Calculated properties

crystal & symmetry & case & functional & net spin moment [μ_B/atom] \\
\hline
KNi2O4Rb3 & Amm2 & (001) plane strained biaxially by +1.2% & HSE06 hybrid DFT & 0.40 \\